{"compound": "SiCl4 adsorbed on amorphous HfO2 with 6.7 F per nm²", "system": "molecular adsorbate, areal density 0.84 nm⁻²", "method": "r2SCAN+rVV10", "remark": "one small patch, and a learned potential made the glass; the surface is metastable, as it has a lower form; at best metastable, as a reacted form is lower in r2SCAN+rVV10", "adsorbate charge state from Bader charge analysis (net charge, electron gain negative) [e]": 0.03, "vacuum level shift ΔE_vac due to adsorption [eV]": -0.39}
{"compound": "polar o-phase of ZrO2 (Pca2₁)", "system": "single-domain (001) epitaxial film at -3% in-plane biaxial strain, 1 ∥ long axis, 3 ∥ polarization defined relative to the fluorite phase", "method": "r2SCAN+rVV10", "remark": "functionals disagree widely", "e33 (clamped-ion) [C/m²]": 0.71, "e33, ionic part [C/m²]": -1.31}
{"compound": "gaseous WCl2(NH2)", "system": "name: amidodichlorotungsten", "method": "r2SCAN-D4//ωB97X-D3(BJ)", "remark": "not checked against measurements; a ground state's spin is unsure", "adiabatic ionisation energy [eV]": 7.51, "adiabatic electron affinity [eV]": 0.91, "vertical detachment energy (VDE) of the anion [eV]": 0.94}
{"compound": "clean Si(100)-p(2×2) with buckled dimers", "system": "reaction PCl3 → PCl2* + Cl*, A = 1.18 nm² per cell", "method": "r2SCAN+rVV10", "remark": "not checked against measurements", "E(adsorbed products) − E(separated reactants) [eV]": -3.23}
{"compound": "indium gallium oxide (amorphous, 1 In per 2 Ga)", "system": "Ga atom (neighbours O at 1.80, 1.82, 1.91 and 2.06 Å; H at 1.94 Å; nearest metal Ga at 2.85 Å; 1.85 Å from the defect) at an O vacancy holding two H (charge +1; as H2; the missing O was bonded to 4 Ga; nearest metals Ga at 1.9 Å, Ga at 2.2 Å, Ga at 2.3 Å, Ga at 2.3 Å and Ga at 3.3 Å)", "method": "DFT (r2SCAN)", "remark": "not checked against measurements; a learned potential made the glass; this method's Ga and In couplings were 30 to 70% too small in two measured radicals; the isotropic part lacks core polarization; this form is never the stable one in HSE06", "⁶⁹Ga isotropic HFC constant [MHz]": 170, "smallest-magnitude principal component of the ⁶⁹Ga HFC tensor [MHz]": 152, "intermediate-magnitude principal value of the ⁶⁹Ga hyperfine tensor [MHz]": 152, "⁶⁹Ga HFC tensor principal value of greatest magnitude [MHz]": 205}
{"compound": "cyclo[CH2CH2CH2CH2CHCH] adsorbed on Al-terminated γ-TiAl(110)", "method": "RPBE//rev-vdW-DF2", "remark": "the same calculation in rev-vdW-DF2 missed its lab check", "adsorption energy (negative values indicate binding) [eV]": 0.13, "E_form using CH4 gas and H2 gas as references [eV]": 6.15}
{"compound": "low-density amorphous InGaZnO4 (5.24 g/cm³)", "system": "In atom (bonded to 5 O; 3.70 Å from the defect) at interstitial H (charge +1; as a hydroxyl; nearest metals Zn at 2.6 Å, Zn at 2.6 Å, In at 2.8 Å, In at 2.9 Å and Ga at 3.2 Å)", "method": "DFT (r2SCAN)", "remark": "such values missed their lab check, which had only other elements; a learned potential made the glass", "quadrupole coupling constant C_Q of ¹¹⁵In [MHz]": 300, "η (EFG)": 0.52}
{"compound": "O vacancy in the near-interface region of crystalline monoclinic HfO2(001) on amorphous SiO2", "system": "in monoclinic HfO2, 3.4 Å from interface 1, at a 3-Hf coordinated site", "method": "TASK", "remark": "one site in one model; a metastable level in HSE06; a nearby site is lower; a lower state of another sort isn't counted; the same calculation in HSE06 missed its lab check", "Fermi level above the monoclinic HfO2 VBM at which charge states +1 and 0 have equal formation energy [eV]": 3.78}
{"compound": "TiN", "space_group": "Fm-3m", "system": "in uniaxial strain normal to (110), lateral lattice held", "method": "DFT (r2SCAN)", "remark": "run without spin, though a magnetic state lies lower at the highest stress", "length of the most stretched Ti–N bond at 0% tensile strain [Å]": 2.116, "length of the most stretched Ti–N bond at 1.2% tensile strain [Å]": 2.128, "length of the most stretched Ti–N bond at 3% tensile strain [Å]": 2.148, "length of the most stretched Ti–N bond at 6% tensile strain [Å]": 2.180}
{"compound": "one Ag atom on a free-standing GaS monolayer missing one S atom from its upper face", "method": "RPBE on r2SCAN+rVV10 geometries", "remark": "the same calculation in r2SCAN+rVV10 missed its lab check", "Eb at the lowest-energy site, relative to the free atom (positive = bound) [eV]": 0.84, "transition-state energy relative to the isolated atom, for passage through the sheet [eV]": 1.28, "energy of the most strongly bound site measured from the adatom state on the pristine sheet [eV]": -0.91, "energy at the top of the pass-through path measured from the adatom state on the pristine monolayer [eV]": 1.21}
{"compound": "SiO2 on Si(001) (model 2)", "system": "O atom (bonded to 2 Si at 1.64 to 1.65 Å with an angle of 163°; 3.8 Å from the defect's centre; 2.4 Å into the amorphous SiO2 from the interface) at interstitial H (charge +1; 5.4 Å into the amorphous SiO2 from the interface) in a stack", "method": "HSE06 ΔSCF", "remark": "atoms' shifts narrowly missed their lab check; one small model of the interface", "O 1s chemical shift from the average binding energy in the bulk-like region of the amorphous SiO2 in the absence of the defect [eV]": 0.75}
{"compound": "the gas-phase dissociative ionization e⁻ + GeCl3(OCH2CF3) → GeCl2(OCH2CF3)⁺ (rearranged) + Cl + 2 e⁻", "method": "ωB97M-V//ωB97X-D3(BJ)", "remark": "not checked against measurements", "0 K thermochemical threshold energy [eV]": 11.75}
{"compound": "a free-standing (100) film of 4 cation layers cut from polar orthorhombic (Pca21) Hf0.5Zr0.5O2", "system": "polar axis c, Hf and Zr in alternate planes, bare", "method": "one-shot HSE06 on r2SCAN+rVV10 orbitals and geometries", "remark": "this method missed its lab check; it may have no barrier to the lower form; only metastable; the k-mesh can miss a band edge", "bulk-referenced ionization potential of the positively polarized surface [eV]": 8.53, "ionisation potential from the bulk valence band maximum at the negatively polarised face [eV]": 8.58}
{"compound": "methylated amorphous SiO2 with 2.8 Si-CH3/nm² and 1.4 OH/nm² (model of SiOCH)", "system": "reaction O-H* + RuO4 → O-RuO3(OH)*, A = 1.45 nm² per cell", "method": "ωB97M-V//r2SCAN+rVV10", "remark": "not checked against measurements; its electronic state is in doubt; one patch of a glass that a learned potential made; the slab may have a lower form", "E(adsorbed products) − E(separated reactants) [eV]": 0.70}
{"compound": "amorphous oxide with a metal composition of In:Ga:Zn = 2:1:1", "system": "H atom (neighbours Zn at 1.69 Å (which has 4 O), In at 2.07 Å (5 O); nearest O at 2.32 and 2.45 Å) at interstitial H (charge 0; as H on metal; nearest metals Zn at 1.7 Å, In at 2.1 Å, Zn at 2.6 Å, In at 2.8 Å and In at 3.0 Å)", "method": "DFT (r2SCAN)", "remark": "a learned potential made the glass; the structure isn't a minimum in HSE06; this form is never the stable one in HSE06", "isotropic ¹H HFCC [MHz]": 561, "¹H A-tensor principal value (smallest by absolute value) [MHz]": 559, "¹H A-tensor principal value (middle by absolute value) [MHz]": 561, "principal hyperfine parameter Aii of ¹H (largest in magnitude) [MHz]": 564}
{"compound": "amorphous oxide with a metal composition of In:Ga:Zn = 3:1:1", "system": "O atom (bonded to 3 In and 1 Zn; 2.78 Å from the defect) at interstitial H (charge -1; as H on metal; nearest metals In at 1.9 Å, In at 2.0 Å, In at 2.7 Å, Zn at 2.9 Å and In at 3.2 Å)", "method": "DFT (r2SCAN)", "remark": "such values missed their lab check; a learned potential made the glass; usually not the lowest form at this charge; includes a lasting rearrangement of the glass", "oxygen-17 quadrupolar coupling C_Q [MHz]": -0.95, "η (EFG)": 0.37}
{"compound": "POF3* on Mo(110)", "method": "RPBE//rev-vdW-DF2", "remark": "the same calculation in rev-vdW-DF2 missed its lab check on binding energies", "adsorption free energy in the harmonic approximation at 200 °C and 10 Pa [eV]": 0.50, "adsorption free energy in the harmonic approximation at 300 °C and 10 Pa [eV]": 0.75, "adsorption free energy in the harmonic approximation at 400 °C and 10 Pa [eV]": 0.99}
{"compound": "reaction Ru(C6H6)(chd)* → Ru(cyclo[CH2CHCHCHCHCH])(C6H6)* + H* on Ru(0001) precovered with 5.0 O per nm²", "system": "1.59 nm² cell, chd: 1,3-cyclohexadiene", "method": "RPBE//rev-vdW-DF2", "coverage-induced shift of the transition-state energy from its clean-surface value, both relative to the gas phase [eV]": 0.44}
{"compound": "gas-phase release of a singly charged chlorine cation from Si(SiCl3)Cl2⁺ to form Si(SiCl3)Cl", "method": "ωB97M-V//ωB97X-D3(BJ)", "remark": "not checked against measurements", "dissociation energy at 0 K [eV]": 8.88}
{"compound": "wurtzite GaN containing 16.7 at.% scandium relative to total cations", "system": "(0001) thin film under -1% biaxial strain, one quasirandom Ga40Sc8N48 supercell", "method": "DFT (LDA)", "remark": "not checked against measurements", "k_t² [%]": 2.9}
{"compound": "pseudomorphic Al0.25Ga0.75N on GaN(0001)", "system": "N atom (bonded to 1 Al at 1.90 Å and 3 Ga at 1.92 to 1.99 Å; 2.3 Å from the defect's centre; 6.2 Å into the Al0.25Ga0.75N from the interface at the Ga face (0001) of GaN) at interstitial H (charge -1; 4.8 Å into the Al0.25Ga0.75N from the interface at the Ga face (0001) of GaN) in a stack", "method": "PBEsol ΔSCF on HSE06 geometries", "remark": "atoms' shifts narrowly missed their lab check; one small model of the interface; the alloy is an ordered stand-in; includes this model's interface dipole", "N 1s binding energy shift referenced to the average in the interior of defect-free GaN [eV]": -0.58, "N 1s ΔBE (initial-state part, ref. mean BE inside GaN without the defect) [eV]": -0.65, "contribution of final-state effects to the nitrogen 1s XPS peak shift from the mean position inside the GaN without the defect [eV]": 0.07}
{"compound": "gallium zinc oxide (amorphous, 1 Ga per 5 Zn)", "system": "Zn atom (bonded to 4 O; 3.60 Å from the defect) at an O vacancy holding one H (charge -1; as H on metal; the missing O was bonded to 2 Ga and 1 Zn; nearest metals Ga at 1.7 Å, Zn at 1.8 Å, Ga at 2.5 Å, Zn at 3.1 Å and Zn at 3.3 Å)", "method": "DFT (r2SCAN)", "remark": "not checked against measurements; a learned potential made the glass; metals trap two of the electrons, and in HSE06 such forms are almost never as stable as charge +1; without the cell's charged background, about 0.2 eV higher per unit of positive charge; with the core hole its sign may differ", "initial-state zinc 1s core-electron binding energy minus its mean value in the film without defects [eV]": 0.22, "initial-state Zn 1s core-level binding energy shift relative to the same atom in the defect-free structure [eV]": 0.17}
{"compound": "SiCl2F2 on Si-terminated Mo3Si(110)", "method": "rev-vdW-DF2", "remark": "this method missed its lab check", "adsorption energy (negative values indicate binding) [eV]": -0.35, "E_f (vs. HF(g), SiH4(g), HCl(g), H2(g)) [eV]": -4.48}
{"compound": "α-Al2O3", "space_group": "R-3c", "system": "Zr on Al's site next to interstitial H, charge -2, C3 symmetry, local vibrational mode: the highest of 2, an asymmetric Al-H-Zr stretch", "method": "HSE06 at r2SCAN's lattice", "remark": "rough, as the stretch pulls hard on its neighbours", "harmonic frequency ω [cm-1]": 2397}
{"compound": "polar orthorhombic (Pca21) Hf0.5Zr0.5O2 with Lu on 6.25% of the cation sites and Ta on 6.25% of the cation sites", "system": "zero stress, single Hf14Zr14Lu2Ta2O64 SQS, homogeneous polarization switching via Pbcm, O ions crossing the cation planes", "method": "DFT-PBEsol", "remark": "the same calculation in r2SCAN+rVV10 missed its lab check; real films switch at far lower fields", "Ec (intrinsic, max. path slope, forward) [MV/cm]": 16.7, "intrinsic Ec from the steepest slope of the path (backward) [MV/cm]": 16.7}
{"compound": "gaseous AuMe(N2)⁺", "system": "doublet, cation of: (dinitrogen)(methyl)gold", "method": "ωB97X-D3(BJ)", "Hirshfeld charge on Au [e]": 0.65, "Hirshfeld fragment charge of the CH3 ligand [e]": 0.16, "Hirshfeld charge on the dinitrogen ligand [e]": 0.18, "Hirshfeld atomic spin population of gold": 0.60, "Hirshfeld spin population ρs(CH₃)": 0.40, "Hirshfeld spin population on the dinitrogen ligand": 0.00}
{"compound": "gas-phase reaction GaH2Cl → GaHCl + H", "method": "r2SCAN-D4//PBE0-D3(BJ)", "remark": "not checked against measurements", "bond dissociation enthalpy at 298 K [kJ mol⁻¹]": 316.5}
{"compound": "SiH3SiHSiH3* → SiH3SiH* + SiH3* on Ni-terminated δ-Ni2Si(100) (b < a < c)", "method": "harmonic transition-state theory on optB88-vdW//rev-vdW-DF2", "remark": "the same calculation in rev-vdW-DF2 missed its lab check on barriers; the barrier may be too low, as DFT didn't follow the whole path; only an estimate, as no saddle converged", "log10 kb (s⁻¹ per site, unit coverages) at 300 °C": 7.1}
{"compound": "the reaction cyclo[CCHCHCHCH]* → cyclo[CCCHCHCH]* + H* on Al/Rh-terminated RhAl(110)", "method": "harmonic transition-state theory on r2SCAN+rVV10//rev-vdW-DF2", "remark": "the same calculation in rev-vdW-DF2 missed its lab check on barriers", "log10 k_fwd (s⁻¹) at 200 °C": 9.0, "log10 k_fwd (s⁻¹) at 300 °C": 9.7, "log10 k_fwd (s⁻¹) at 400 °C": 10.3, "log10 kb (s⁻¹ per site, unit coverages) at 300 °C": 5.4}
{"compound": "neutral complex [NbF5(H2O)2] in water", "system": "singlet complex with a pentagonal-bipyramidal structure", "method": "ωB97M-V/SMD//B3LYP-D4 with no outer waters", "IAO-derived charge on the niobium atom [e]": 2.15, "average intrinsic atomic orbital (IAO) charge per F ligand [e]": -0.52, "IAO charge per coordinated H2O (avg.) [e]": 0.22, "intrinsic atomic orbital (IAO) charge of the most positive hydrogen [e]": 0.447}
{"compound": "the aqueous equilibrium [Ge(OH)5]⁻ + H4SiO4 ⇌ [Ge(H3SiO4)(OH)4]⁻ + H2O", "system": "ligand, in any protonation state: silicate", "method": "ωB97M-V/SMD//B3LYP-D4 with 12 explicit outer waters plus a DLPNO-CCSD(T) correction found without them", "remark": "not checked against measurements, and ωB97M-V/SMD's mean absolute error on binding constants is 1.8 log units", "decimal logarithm of the equilibrium constant K at 25 °C": 1.5}
{"compound": "hydrogen interstitial (H_i) in a-In-Ga-Zn-O with In:Ga:Zn = 5:1:3", "system": "charge -1 (hydroxyl), O–Zn bond length 2.07 Å, O–In 2.19 and 2.29 Å, H to next O 1.81 Å", "method": "DFT (r2SCAN)", "remark": "a learned potential made the glass; this method's wavenumbers just missed their lab check", "O-H stretching frequency in the harmonic approximation [cm-1]": 3300, "length of the O–H bond [Å]": 0.987, "net atomic charge of H from Bader analysis [e]": 0.61}